Computed values

Task: estimate the HSE06 on r2SCAN geometries result for an O atom (bonded to 3 Ga at 1.82 to 1.91 Å) (the lower in coupling of 2 such) in amorphous Ga₂O₃ (a-Ga₂O₃) (undefected host, quenched structure no. 2) (remark: such values missed their lab check; a learned potential made the glass).
Answer: ¹⁷O quadrupole coupling constant (C_Q) 5.08 MHz

Q: What does PBEsol give for randomly placed Pd atoms on Si sites in Pd₂Si (dipalladium silicide) [P6̄2m] (concentration 17% on the silicon sublattice, 5.8 per 100 sites overall) (remark: part may come from the host's own distortion; many defects may have changed form on relaxing)?
A: The RMS atomic displacement from lattice sites is 0.42 Å and the largest principal strain against the perfect crystal at equal volume (in any cell, uncertain by up to 2 points) is 2.9 %.

Task: estimate the HSE06 ΔSCF on r2SCAN geometries result for an O atom (of a hydroxyl; neighbours Zn at 2.09 Å (which has 4 O), In at 2.18 Å (5 O), In at 2.23 Å (5 O); H at 1.027 Å; 1.03 Å from the defect) at interstitial H (charge +1; as a hydroxyl; nearest metals In at 2.4 Å, In at 2.6 Å, Zn at 2.8 Å, Zn at 2.8 Å and Ga at 2.8 Å) in a-InGaZnO₄ (cooling rate 270 K/ps) (remark: a learned potential made the glass; without the cell's charged background, about 0.2 eV higher per unit of positive charge).
Answer: O 1s core-level binding energy shift relative to the O average in the defect-free film 1.31 eV

Task: estimate the ωB97M-V/SMD//B3LYP-D4 result for F⁻ attack on SiF₃-CH₂SiH₃ (a cluster representing SiC or SiCO) with Si–C cleavage in water (3 extra explicit H2O, [etchant] = 1 M, associative alternative to the lowest pathway found) (remark: this method missed its lab check; rough, as a constrained structure stands in for a saddle).
Answer: Gibbs free energy barrier at 25 °C (largest rise from the reactants or any preceding minimum) 127.6 kJ/mol

Task: estimate the r²SCAN result for an O atom (bonded to 1 In and 3 Zn; 3.19 Å from the defect) at an O vacancy holding one H (charge +1; as H on metal; the missing O was bonded to 4 Zn; nearest metals Zn at 1.9 Å, Zn at 2.0 Å, Zn at 2.0 Å, Zn at 2.8 Å and Zn at 3.1 Å) in indium zinc oxide (amorphous, 1 In per 5 Zn) (remark: such values missed their lab check; a learned potential made the glass).
Answer: ¹⁷O quadrupole coupling constant (C_Q) -1.74 MHz and electric field gradient asymmetry parameter 0.62

Q: What does r²SCAN give for a Zn atom (bonded to 4 O at 1.94 to 2.02 Å) (the higher in coupling of 2 such) in amorphous mixed oxide of indium, gallium and zinc in the atomic proportions 5:1:6 (undefected host, quenched structure no. 2) (remark: such values missed their lab check; a learned potential made the glass)?
A: The ⁶⁷Zn NMR quadrupolar coupling parameter C_Q is 30.8 MHz and the electric field gradient asymmetry parameter is 0.61.

Task: estimate the PBEsol result for L21 Cu₂ZrAl (r2SCAN lattice parameters and atomic positions).
Answer: Fermi velocity averaged over the Fermi surface 7.05 ×10⁵ m/s

Q: What does r²SCAN give for an α-In2Se3-type monolayer of Ga2S3 (at -4% biaxial strain, relaxed from a polar start, fourfold metal below and sixfold above) (remark: not checked against measurements)?
A: The valence band maximum with respect to the top-surface vacuum level is -6.837 eV and the conduction-band minimum (CBM) measured from the upper-surface vacuum level is -4.830 eV.

Task: estimate the PBEsol result for Ta₅B₆ [Cmmm] (structure optimized with r2SCAN, axes chosen so that b > c > a).
Answer: specific Sharvin conductance, (111) plane 0.581 ×10¹⁵ S/m²

Q: What does LDA give for rutile-type TiO₂ with 1 substitutional Ba on the Ti sublattice and 1 vacancy on the O sublattice per 16-formula-unit cell (minimum-energy configuration among those examined, no residual stress, sp. gr. P1, rutile parent-cell axes (a ≤ b)) (remark: not checked against measurements; the rutile cell is partly reconstructed; the rutile cell can't hold a distortion that may lower it)?
A: The unit-cell edge length a is 4.531 Å, the lattice parameter b is 4.661 Å, the c-axis length is 2.948 Å, the formula unit volume Vfu is 31.12 Å^3 and the maximum angular distortion of the unit cell from 90° is 1.1 deg.

Q: What does r²SCAN give for a free-standing 0.95 nm diameter [110] nanowire of PtAl [P213] (34 atoms per repeat, as Al17Pt17, 300 K, current along the wire, by projection on atomic spheres) (remark: partly reconstructed from the ideal cut; very sensitive to the Fermi level)?
A: The proportion of the total ballistic conductance G_bal on atoms with reduced coordination is 84.0 %.

Q: What does CCSD(T)//ωB97X-D3(BJ) give for the gas-phase DEA reaction RuHCl₃ + e⁻ → RuHCl₂ + Cl⁻ (remark: not checked against measurements; some of this molecule's thresholds have a large triples correction; a ground state's spin is unsure)?
A: The thermodynamic threshold (T = 0 K) is -1.09 eV.